face-centered cubic platinum was studied in PBEsol, where its electronic DOS in a window of about ±0.2 eV centered on the Fermi energy equals 1.805 states/eV per atom, its average Fermi velocity equals 4.330 10⁵ m/s, its Voigt–Reuss–Hill shear modulus equals 65.43 GPa, its Hill-averaged Young's modulus equals 182.6 GPa, its C11 equals 356.8 GPa and its C12 equals 256.0 GPa. Experiment gives it a shear modulus of 61 GPa (fcc, commercial purity), a Young's modulus of 168 GPa (isotropic), a C11 of 346.7 GPa (single crystal, 300 K) and a C12 of 251 GPa (cubic, single crystal, 298 K).